1. the reactant complex of the gas-phase ligand exchange Ni(acac)2 + SiCl4 → Ni(acac)Cl + SiCl3OC(CH3)(CHC(CH3)(O)), triplet; acac: acetylacetonate: ωB97X-D3(BJ) overall charge on the first reactant's atoms by Hirshfeld (stockholder) partitioning -0.08 e, Nα − Nβ on the first reactant fragment 1.98